First-principles data

DFT (PBEsol) predicts that Mg₂MoC₂F (P6̄m2, No. 187) (same cell size and shape as Mg₂MoN₂F) has an electronic density of states near the Fermi level (within about 0.2 eV) of 0.527 states/eV per atom. DFT (PBEsol) predicts that BaSn₃O₆ (R3m, No. 160) has an electronic density of states near the Fermi level (within about 0.2 eV) of 0.207 states/eV per atom. r2SCAN meta-GGA predicts that CaIn (Pm3̄m, No. 221) (remark: doubtful) has an electronic density of states near the Fermi level (within about 0.2 eV) of 0.453 states/eV per atom. DFT (PBEsol) predicts that AlNbRu₆ (P4/mmm, No. 123) ((001) in-plane biaxial strain of +2.4%) has an electronic density of states near the Fermi level (within about 0.2 eV) of 1.364 states/eV per atom, an energy relative to the unstrained structure of 13.77 meV per atom and a direction-averaged in-plane stress σip (positive for tension) of 6.069 GPa. DFT (PBE) predicts that TaNbB₂ (Amm2, No. 38) (under uniaxial strain of +3% in the [100] direction, other dimensions fixed) has an electronic density of states near the Fermi level (within about 0.2 eV) of 0.226 states/eV per atom, an energy relative to the unstrained structure of 16.00 meV per atom and a uniaxial stress (+ tensile, − compressive) of 14.68 GPa. LDA (VWN) gives PtSTe (P3m1, No. 156) an electronic density of states near the Fermi level (within about 0.2 eV) of 0.267 states/eV per atom. DFT (PBE) predicts that LiZr₂NiIn (Cmmm, No. 65) has an electronic density of states near the Fermi level (within about 0.2 eV) of 0.854 states/eV per atom. DFT-LDA predicts that a 2D slab of TiTaS₂Te₂ (in-plane strain: -2%, biaxial) has an electronic density of states near the Fermi level (within about 0.2 eV) of 0.609 states/eV per atom, an energy relative to the unstrained structure of 7.713 meV per atom and a mean in-plane 2D stress (positive = tensile) of -1.828 N/m.